Calculated properties

## moganite (silica), (001) surface plane, 13.7 Å slab
DFT (LDA) results
ionization energy: 7.08 eV
measured: SiO2 (amorphous): ionisation energy 9.4 eV

## InGaPAs [P3m1, No. 156], neutral Ga antisite on the In site (Ga(In)), 36-atom host supercell
DFT-PBE results
calculated gap between filled and empty levels: 0.109 eV

## MgSnN2 (magnesium tin nitride) [R3m, No. 160], (11-20) surface plane, 8.4 Å slab
DFT (LDA) results
mean distance to the nearest neighbour: 1.997 Å
distance between the film's outermost nuclei: 6.883 Å
shortest distance between two atoms: 1.921 Å

## chalcopyrite ZnSiAs2 [I-42d], neutral As vacancy, 32-atom cell, from the pure elements
SevenNet-0 (machine-learned potential) results
defect formation energy: 2.16 eV

## LiAuAsCl(010) [Pmmn, No. 59], 14.3 Å slab
PBE+D3(BJ) results
work function: 4.81 eV

## MgZnO2 [Pmc2_1, No. 26]
DFT-PBE results
shear modulus (Hill average): 44.34 GPa
Young's modulus (Hill average): 118.7 GPa

## WMoSSe3 [P3m1]
r²SCAN+D3(BJ) results
lattice constant a: 3.267 Å
lattice constant c: 12.86 Å

## Al3N2P [P3m1, No. 156]
DFT-PBE results
density of states within about 0.4 eV of the Fermi level: 0.112 states/eV per atom
shear modulus (Hill average): 60.43 GPa
Young's modulus (Hill average): 156.0 GPa
elastic constant C11: 197.5 GPa
elastic constant C12: 61.84 GPa
elastic constant C13: 81.04 GPa